Simulation summary

| compound | space group | functional | formation energy [eV/atom] |
|---|---|---|---|
| tetragonal intermetallic Y$_{4}$Ag$_{3}$Cd | P4/mmm, no. 123 | GGA-PBEsol | -0.35 |
| orthorhombic CZGS | Ama2 | r²SCAN | -0.57 |